DFT results

At the HSE06 hybrid DFT level, MnFe₃(100) (space group I4/mmm, No. 139) (slab thickness = 3.4 Å) shows a N(E) within ~0.2 eV of EF of 0.345 states/eV per atom, a spin polarization near the Fermi level of -28.98 % and a maximum site-projected spin moment of 4.103 μ_B.
According to SevenNet-l3i5 (machine-learned potential), a Sb-on-Mo substitution (site 2 of 3) in TaMo₃Se₆Te₂ (space group P3m1, No. 156) (site fraction 1/9) (remark: doubtful: it includes the strain energy of another functional's geometry) has a substitution energy E_sub of 2.94 eV.
According to DFT-LDA, a 2D slab of Cu₂MoSe₄ (space group P-42m, No. 111) (2 ML) has an ionisation energy of 5.44 eV.
According to DFT (PBEsol), Rb₂NiBr₄Cl₂(101) (space group I4/mmm, No. 139) (slab thickness = 17.3 Å) has an ionisation energy of 5.88 eV.